Simulation summary

Formula	System	Method	Remark	E<sub>seg</sub> (vs. film center, negative = favorable) [eV per Y]
freestanding (10-10)-oriented film of wurtzite GaN (P63mc, 6 cation layers thick)	2×1 cell, bare, 1 Y_Ga per 33 Å² cell, dopants in the outermost cation layer	PBEsol on r2SCAN+rVV10 geometries	the same calculation in r2SCAN+rVV10 missed its lab check	-1.057